First-principles data

We ran r²SCAN ΔSCF on a hydroxyl's O at an O vacancy holding two H (charge +2) in amorphous InGaO_x (In/Ga = 1/1) (remark: a learned potential made the glass; some sites aren't minima in HSE06) and found that its O 1s binding energy shift scatter (1σ, 8 sites) is 0.20 eV.
When the O atom (of those within 4 Å) whose 1s level changes most at an O vacancy holding one H (charge -1; with two electrons trapped on metals) in In-Ga-Zn oxide (amorphous, 3:1:1 metal atomic ratio) is calculated with HSE06 ΔSCF on r²SCAN geometries (remark: not checked against measurements; a learned potential made the glass; most sites may ionize in a larger cell; some sites aren't minima in HSE06; some sites include a lasting rearrangement of the glass; most sites are probably less stable than at charge +1), the O 1s binding energy shift scatter (1σ, 30 sites) is 0.52 eV.
We ran r²SCAN ΔSCF on the O atom (of those within 4 Å) whose 1s level changes most at interstitial H (charge -1) in amorphous InGaO_x (In/Ga = 1/5) (remark: not checked against measurements; a learned potential made the glass; some sites include a lasting rearrangement of the glass; most sites probably have a lower form) and found that its O 1s binding energy shift scatter (1σ, 32 sites) is 0.40 eV.
When the O atom (of those within 4 Å) whose 1s level changes most at an O vacancy holding one H (charge -1; with two electrons trapped on metals) in low-density amorphous InGaZnO₄ (4.75 g/cm³) is calculated with LAK ΔSCF on r²SCAN geometries (remark: not checked against measurements; a learned potential made the glass; most sites may ionize in a larger cell; some sites aren't minima in HSE06; some sites include a lasting rearrangement of the glass; most sites are probably less stable than at charge +1), the O 1s binding energy shift scatter (1σ, 26 sites) is 0.39 eV.
We ran LAK ΔSCF on r²SCAN geometries on the O atom (of those within 4 Å) whose 1s level changes most at an O vacancy (charge +2) in Ga₂O₃ with an amorphous structure (remark: not checked against measurements; a learned potential made the glass; some sites aren't minima in HSE06; some sites include a lasting rearrangement of the glass) and found that its O 1s binding energy shift scatter (1σ, 39 sites) is 0.48 eV.